Computed values

RPBE predicts that Si substituting for Al at the Σ3 (112)[1-10] symmetric tilt grain boundary in CsCl-type IrAl (one solute atom per 0.88 nm²) (remark: not checked against measurements) has a segregation energy from a substitutional site in bulk IrAl (negative if bound) (most stable site) of -0.46 eV.